Computed values

r2SCAN+rVV10 gives a surface Hf atom (bonded to 4 O and 2 H, and to Si of the adsorbate; 0.8 Å below the adsorbate-free surface's top heavy atom) beside intact adsorbed SiH4 on bare monoclinic-phase HfO2 (001) substrate (at a coverage of 0.95/nm²) (remark: the surface is metastable, as it has a lower form; at best metastable, as a reacted form is lower; a bond of the surface opens) a min. Hf-O bond distance of 1.90 Å, a largest bond length d(Hf–O) of 2.19 Å, a min. Hf-H bond distance of 2.05 Å, a largest bond length d(Hf–H) of 2.08 Å and a surface–adsorbate Hf–Si bond length of 2.93 Å.